BaCoO3 (Cmcm, #63); HISS; magnetization M: 0.60 Bohr magnetons per atom
CaInB2O6 (R-3), C substituting for B, 1 in 8; r²SCAN; lattice constant a: 4.914 Å; lattice constant c: 16.51 Å; average bond length at the dopant site (3 nearest neighbors): 1.284 Å; lattice volume change on a per-atom basis: -0.266 %
InGa2AlS6 (C2/c), (001) surface, 6.2 Å film; r2SCAN+SOC; ionization potential (IP): 6.63 eV
(11-20)-oriented Pb2CdSTe2 surface (P-3m1, #164), 4.3 Å thick; HSEsol; theoretical minimum vertical band gap: 1.938 eV
Zr3Ti3GaSb2 (P-62m, #189), neutral titanium on the antimony site, 27 atoms per supercell; HSE; D(E) averaged from about 0.4 eV below to about 0.4 eV above E_F: 0.472 states/eV per atom
(11-20)-oriented ordered Cd0.5Hg0.5S surface (P3m1, #156), 10.4 Å thick; HSE; theoretical minimum vertical band gap: 2.087 eV
(10-11)-oriented Co3Al4 surface (R-3m, #166), 3.4 Å thick; HSE; theoretical bandgap: 0.00 eV
HfW2MoSi8 (Fmmm, #69), silicon-site arsenic (next to 1 Mo, 5 Si and 4 W), substituted fraction x = 1/16; GGA-PBEsol; substitutional energy: 0.66 eV